* clean m-HfO₂(1̄11), surface Hf atom (bonded to 6 O, and to C of the adsorbate; 1.4 Å below the adsorbate-free surface's top heavy atom) beside intact adsorbed Ru(EtCp)2, coverage = 0.76/nm2: HSE06 ΔSCF on r2SCAN+rVV10 geometries (remark: its lab check passed, but had no case like this; less sure for a transition metal in a compound) binding energy offset of the hafnium 4f7/2 photoemission peak from the substrate's own peak 0.11 eV